First-principles data

At the r2SCAN shifted to the HSE06 gap + SOC level, monoclinic Li2BiSbTe4 (P2/m) shows a static refractive index n(0) of 4.40, a high-frequency dielectric constant of 19.4, a refractive index at a wavelength of 589 nm of 5.48, a long-wavelength refractive-index anisotropy of 0.435, a birefringence at 589 nm of 0.494 and a photon energy hν at the 1 per micron onset of direct absorption of 0.75 eV.

At the r2SCAN shifted to the HSE06 gap level, monoclinic KOH (P2_1/c) shows a static refractive index n(0) of 1.53, a high-frequency dielectric constant of 2.35, a refractive index at a wavelength of 589 nm of 1.55, a long-wavelength refractive-index anisotropy of 0.028, a birefringence at 589 nm of 0.027 and a ν_d of 56. Experimentally, KOH (P21/m) has a refractive index of 1.486 (at 589 nm, least principal value).

According to r2SCAN shifted to the HSE06 gap, monoclinic NaHfO(AsO4) (C2/c) has a static refractive index n(0) of 1.77, a high-frequency dielectric constant of 3.14, a refractive index at a wavelength of 589 nm of 1.80, a long-wavelength refractive-index anisotropy of 0.117, a birefringence at 589 nm of 0.127 and a ν_d of 46.

At the r2SCAN+rVV10 shifted to the HSE06 gap level, monoclinic BaZrBr6 (C2/m) shows a static refractive index n(0) of 1.98, a high-frequency dielectric constant of 3.92, a refractive index at a wavelength of 589 nm of 2.06, a long-wavelength refractive-index anisotropy of 0.049, a birefringence at 589 nm of 0.057 and a ν_d of 15.

According to r2SCAN shifted to the HSE06 gap, Ag9AlS6 (P1) has a static refractive index n(0) of 2.86, a high-frequency dielectric constant of 8.20, a refractive index at a wavelength of 589 nm of 3.03, a long-wavelength refractive-index anisotropy of 0.069, a birefringence at 589 nm of 0.119 and a photon energy hν at the 1 per micron onset of direct absorption of 1.08 eV.

At the r2SCAN+rVV10 shifted to the HSE06 gap level, monoclinic K3Nd2YSe6 (C2/m) shows a static refractive index n(0) of 2.28, a high-frequency dielectric constant of 5.21, a refractive index at a wavelength of 589 nm of 2.43, a long-wavelength refractive-index anisotropy of 0.132, a birefringence at 589 nm of 0.182 and a ν_d of 10.

At the r2SCAN shifted to the HSE06 gap level, trigonal Ba3MgRe2N6 (P-3m1) shows a static refractive index n(0) of 2.37, a high-frequency dielectric constant of 5.64, a refractive index at a wavelength of 589 nm of 2.55, a long-wavelength refractive-index anisotropy of 0.085, a birefringence at 589 nm of 0.079 and a photon energy hν at the 1 per micron onset of direct absorption of 2.84 eV.

At the r2SCAN+U shifted to the HSE06 gap level, orthorhombic Cs2Li3FeO4 (Ibam) shows a static refractive index n(0) of 1.81, a high-frequency dielectric constant of 3.27, a refractive index at a wavelength of 589 nm of 1.84, a long-wavelength refractive-index anisotropy of 0.025, a birefringence at 589 nm of 0.030 and a ν_d of 32.

According to r2SCAN shifted to the HSE06 gap, Pt2In14Ga3O8F15 (R-3) has a static refractive index n(0) of 2.17, a high-frequency dielectric constant of 4.73, a refractive index at a wavelength of 589 nm of 2.33, a long-wavelength refractive-index anisotropy of 0.017, a birefringence at 589 nm of 0.032 and a ν_d of 8.8.

At the r2SCAN shifted to the HSE06 gap level, orthorhombic Na2TmWO4(PO4) (Ibca) shows a static refractive index n(0) of 1.71, a high-frequency dielectric constant of 2.91, a refractive index at a wavelength of 589 nm of 1.73, a long-wavelength refractive-index anisotropy of 0.039, a birefringence at 589 nm of 0.041 and a ν_d of 49.

According to r2SCAN shifted to the HSE06 gap + SOC, rhombohedral Na4La3BiS8 (R-3m) has a static refractive index n(0) of 2.41, a high-frequency dielectric constant of 5.79, a refractive index at a wavelength of 589 nm of 2.60, a long-wavelength refractive-index anisotropy of 0.157, a birefringence at 589 nm of 0.210 and a ν_d of 8.0.

According to r2SCAN+rVV10 shifted to the HSE06 gap, orthorhombic SrLaAgSe3 (Pnma) has a static refractive index n(0) of 2.55, a high-frequency dielectric constant of 6.51, a refractive index at a wavelength of 589 nm of 2.77, a long-wavelength refractive-index anisotropy of 0.034, a birefringence at 589 nm of 0.042 and a photon energy hν at the 1 per micron onset of direct absorption of 2.70 eV.

At the r2SCAN+rVV10 shifted to the HSE06 gap level, Cs4Sn3Br10 (I4/mmm) shows a static refractive index n(0) of 2.31, a high-frequency dielectric constant of 5.33, a refractive index at a wavelength of 589 nm of 2.49, a long-wavelength refractive-index anisotropy of 0.234, a birefringence at 589 nm of 0.118 and a photon energy hν at the 1 per micron onset of direct absorption of 1.13 eV.

At the r2SCAN+rVV10 shifted to the HSE06 gap level, ZnMnIn4Se8 (P-4) shows a static refractive index n(0) of 2.58, a high-frequency dielectric constant of 6.66, a refractive index at a wavelength of 589 nm of 2.94, a long-wavelength refractive-index anisotropy of 0.034, a birefringence at 589 nm of 0.070 and a photon energy hν at the 1 per micron onset of direct absorption of 2.05 eV.

According to r2SCAN shifted to the HSE06 gap, rhombohedral Sr3LaNb3O12 (R3) has a static refractive index n(0) of 2.10, a high-frequency dielectric constant of 4.41, a refractive index at a wavelength of 589 nm of 2.15, a long-wavelength refractive-index anisotropy of 0.140, a birefringence at 589 nm of 0.151 and a ν_d of 30.

According to r2SCAN+rVV10 shifted to the HSE06 gap, C9H8ClN9O6 (P-1) has a static refractive index n(0) of 1.91, a high-frequency dielectric constant of 3.66, a refractive index at a wavelength of 589 nm of 2.11, a long-wavelength refractive-index anisotropy of 0.538, a birefringence at 589 nm of 0.872 and a photon energy hν at the 1 per micron onset of direct absorption of 2.55 eV.

At the r2SCAN+rVV10 shifted to the HSE06 gap level, CH2ClHgN5 (P21/c) shows a static refractive index n(0) of 1.91, a high-frequency dielectric constant of 3.64, a refractive index at a wavelength of 589 nm of 1.95, a long-wavelength refractive-index anisotropy of 0.214, a birefringence at 589 nm of 0.230 and a ν_d of 32.

According to r2SCAN+rVV10 shifted to the HSE06 gap, orthorhombic RbLiThSe3 (Cmcm) has a static refractive index n(0) of 2.28, a high-frequency dielectric constant of 5.21, a refractive index at a wavelength of 589 nm of 2.42, a long-wavelength refractive-index anisotropy of 0.181, a birefringence at 589 nm of 0.235 and a ν_d of 11.

According to r2SCAN+rVV10 shifted to the HSE06 gap, BaAgP (I41md) has a static refractive index n(0) of 3.30, a high-frequency dielectric constant of 10.9, a refractive index at a wavelength of 589 nm of 4.11, a long-wavelength refractive-index anisotropy of 0.276, a birefringence at 589 nm of 0.964 and a photon energy hν at the 1 per micron onset of direct absorption of 1.00 eV.

At the r2SCAN+rVV10 shifted to the HSE06 gap level, aubertite (CuAl(SO4)2Cl·14H2O) shows a static refractive index n(0) of 1.45, a high-frequency dielectric constant of 2.11, a refractive index at a wavelength of 589 nm of 1.46, a long-wavelength refractive-index anisotropy of 0.031, a birefringence at 589 nm of 0.032 and a ν_d of 100. Measurements on it find a refractive index of 1.482 (aubertite, at 589 nm, biaxial).

At the r2SCAN+rVV10 shifted to the HSE06 gap level, monoclinic AuSbSe (C2/c) shows a static refractive index n(0) of 4.98, a high-frequency dielectric constant of 24.8, a refractive index at a wavelength of 589 nm of 4.42, a long-wavelength refractive-index anisotropy of 0.725, a birefringence at 589 nm of 0.105 and a photon energy hν at the 1 per micron onset of direct absorption of 0.82 eV.

According to r2SCAN shifted to the HSE06 gap, triclinic ErMoO4Br (P-1) has a static refractive index n(0) of 2.02, a high-frequency dielectric constant of 4.10, a refractive index at a wavelength of 589 nm of 2.08, a long-wavelength refractive-index anisotropy of 0.116, a birefringence at 589 nm of 0.129 and a ν_d of 24.

According to r2SCAN+rVV10 shifted to the HSE06 gap, orthorhombic Ba(OH)2·3H2O (Pnma) has a static refractive index n(0) of 1.58, a high-frequency dielectric constant of 2.48, a refractive index at a wavelength of 589 nm of 1.59, a long-wavelength refractive-index anisotropy of 0.016, a birefringence at 589 nm of 0.016 and a ν_d of 71.

According to r2SCAN shifted to the HSE06 gap, triclinic Ag2CuAuF6 (P-1) has a static refractive index n(0) of 1.99, a high-frequency dielectric constant of 3.94, a refractive index at a wavelength of 589 nm of 2.16, a long-wavelength refractive-index anisotropy of 0.245, a birefringence at 589 nm of 0.382 and a photon energy hν at the 1 per micron onset of direct absorption of 2.62 eV.

At the r2SCAN+rVV10 shifted to the HSE06 gap level, hexagonal Cs4Na2BiSb (P-6m2) shows a static refractive index n(0) of 2.70, a high-frequency dielectric constant of 7.27, a refractive index at a wavelength of 589 nm of 3.12, a long-wavelength refractive-index anisotropy of 0.126, a birefringence at 589 nm of 0.303 and a photon energy hν at the 1 per micron onset of direct absorption of 1.12 eV.

According to r2SCAN shifted to the HSE06 gap, RbCuO2 (Cmcm) has a static refractive index n(0) of 1.84, a high-frequency dielectric constant of 3.40, a refractive index at a wavelength of 589 nm of 1.92, a long-wavelength refractive-index anisotropy of 0.553, a birefringence at 589 nm of 0.669 and a ν_d of 14.

At the r2SCAN shifted to the HSE06 gap level, monoclinic AcAg2O4 (C2/c) shows a static refractive index n(0) of 2.66, a high-frequency dielectric constant of 7.06, a refractive index at a wavelength of 589 nm of 2.35, a long-wavelength refractive-index anisotropy of 0.457, a birefringence at 589 nm of 0.537 and a photon energy hν at the 1 per micron onset of direct absorption of 1.68 eV.

According to r2SCAN shifted to the HSE06 gap, hexagonal KCrAlH6 (P-6m2) has a static refractive index n(0) of 2.78, a high-frequency dielectric constant of 7.71, a refractive index at a wavelength of 589 nm of 1.95, a long-wavelength refractive-index anisotropy of 1.299, a birefringence at 589 nm of 0.211 and a photon energy hν at the 1 per micron onset of direct absorption of 1.26 eV.

According to r2SCAN+rVV10 shifted to the HSE06 gap, C8H7BrO3 (C2/c) has a static refractive index n(0) of 1.78, a high-frequency dielectric constant of 3.18, a refractive index at a wavelength of 589 nm of 1.84, a long-wavelength refractive-index anisotropy of 0.302, a birefringence at 589 nm of 0.335 and a ν_d of 18.

At the r2SCAN+rVV10 shifted to the HSE06 gap level, monoclinic Na3Ti2VTe6 (C2/m) shows a static refractive index n(0) of 3.54, a high-frequency dielectric constant of 12.5, a refractive index at a wavelength of 589 nm of 3.11, a long-wavelength refractive-index anisotropy of 1.113, a birefringence at 589 nm of 0.313 and a photon energy hν at the 1 per micron onset of direct absorption of 0.68 eV.

At the r2SCAN shifted to the HSE06 gap level, orthorhombic KAsO3 (Pbcn) shows a static refractive index n(0) of 1.64, a high-frequency dielectric constant of 2.70, a refractive index at a wavelength of 589 nm of 1.66, a long-wavelength refractive-index anisotropy of 0.067, a birefringence at 589 nm of 0.069 and a ν_d of 49.

According to r2SCAN shifted to the HSE06 gap, tetragonal TcAlGe (I4mm) has a static refractive index n(0) of 4.12, a high-frequency dielectric constant of 17.0, a refractive index at a wavelength of 589 nm of 4.82, a long-wavelength refractive-index anisotropy of 0.233, a birefringence at 589 nm of 0.473 and a photon energy hν at the 1 per micron onset of direct absorption of 1.73 eV.